First-principles data

bare MgO(100), N atom (bonded to 2 H and N, and to Mg of the surface; one of 2 alike) of intact adsorbed N2H4, coverage 0.71 per nm² | HSE06 ΔSCF on r2SCAN+rVV10 geometries (remark: not checked against measurements) | core-level N 1s binding-energy shift (relative to N bonded to 2 H and N in gaseous N2H4) -0.19 eV
cubic GaAs (space group F-43m, cubic), As substituting for Ga at the Ga core of an intrinsic (vacancy-type) Frank partial, Burgers vector 1/3⟨111⟩, line along ⟨110⟩, fault plane (111), lowest core structure found, one defect per 16.0 Å of line | r²SCAN | distance from As to its nearest atom (at the core, charge 0) 2.46 Å | Löwdin charge of As (at the core, charge 0) 0.13 e | distance of its best site from the core's centre (charge 0) 1.2 Å | excess Voronoi volume of its best site in the clean core (charge 0) 9.4 %
the aqueous cleavage of the Si-O bond of Si(OSiH3)2(NH2)-OSiH3 (a cluster model of silicon oxynitride) by HF2⁻, 3 further explicit waters, etchant at 1 mol/L, associative path | PBE0-D3(BJ)/SMD//B3LYP-D4 (remark: this method missed its lab check; probably overstates the barrier, as another protonated group would leave first) | Gibbs energy barrier at 25 °C (largest rise from the reactants or any minimum reached first) 66.1 kJ/mol | log10 of the Eyring rate per bond in s⁻¹ (25 °C, 1 mol/L of etchant) 1.2
gas-phase reaction Rh(C2H4)2(acac) → Rh(C2H4)(acac) + C2H4, acac: acetylacetonate | a collision-limit estimate on CCSD(T)//PBE0-D3(BJ) with Lindemann falloff (remark: not checked against measurements) | log10 of an upper bound on the rate constant in s⁻¹ (300 °C, in 100 Pa of N2) 2.5
amorphous SiO2 with 4.1 OH/nm², inhibitor layer of aniline (bound by aniline + OH* → C6H6N* + H2O), 1.45 nm² cell | rev-vdW-DF2//r2SCAN+rVV10 (remark: r2SCAN+rVV10 missed its lab check on layers' densities and losses; one patch of a glass that a learned potential made; the slab has a lower form; this layer may not form) | reaction energy per added molecule (from 0 to 0.7 per nm²) 0.12 eV | reaction energy per added molecule (from 0.7 to 1.4 per nm²) 0.13 eV | reaction energy per added molecule (from 1.4 to 2.1 per nm²) 0.13 eV | reaction energy per added molecule (from 2.1 to 2.8 per nm²) 0.24 eV
Li–F pair (neutral atoms, isolated), lowest electronic state found, relative to the separate atoms | scalar-relativistic Hartree-Fock (remark: not checked against measurements) | interaction energy (0.6 Å apart) 55.65 eV | interaction energy (0.7 Å apart) 35.81 eV | interaction energy (0.8 Å apart) 20.94 eV | interaction energy (0.9 Å apart) 10.59 eV | interaction energy (1 Å apart) 4.202 eV | interaction energy (1.1 Å apart) 0.383 eV
gas-phase dissociative ionization e⁻ + Ta(NEt2) → Ta⁺ + NEt2 + 2 e⁻ | ωB97M-V//ωB97X-D3(BJ) (remark: not checked against measurements; an atom's spin-orbit lowering may be too small) | thermochemical threshold energy at 0 K 11.07 eV
m-ZrO2, Se substituting for O, on the 4e site with 3 Zr + 1 O neighbours at a mean 2.21 Å | r2SCAN with HSE06 band edges (remark: a further charge may be stable) | highest stable charge 6 e